Simulation summary

## amorphous InGaZnO4 cooled from the melt at 3 K/ps, O atom (of those within 4 Å) whose 1s level changes most at an O vacancy (charge 0)
LAK with a full core hole on r²SCAN geometries results
remark: such values missed their lab check; a learned potential made the glass; some sites include a lasting rearrangement of the glass
onset of the O K-edge absorption (where the cross-section reaches 0.25 Mb, with 1 eV broadening, calibrated to ZnO's measured peak, mean over 16 sites): 531.89 eV
onset of the O K-edge absorption (where the cross-section reaches 0.25 Mb, with 1 eV broadening, calibrated to ZnO's measured peak, lowest of 16 sites): 531.00 eV
onset of the O K-edge absorption (where the cross-section reaches 0.25 Mb, with 1 eV broadening, calibrated to ZnO's measured peak, highest of 16 sites): 532.97 eV
scatter (1σ) of the onset of the O K-edge absorption (over 16 sites): 0.56 eV
onset of the O K-edge absorption (where the cross-section reaches 0.25 Mb, with 1 eV broadening, calibrated to ZnO's measured peak, mean over the 3 sites where it's bonded to 2 Ga and 2 Zn): 532.52 eV
onset of the O K-edge absorption (where the cross-section reaches 0.25 Mb, with 1 eV broadening, calibrated to ZnO's measured peak, mean over the 5 sites where it's bonded to 1 In, 1 Ga and 1 Zn): 531.52 eV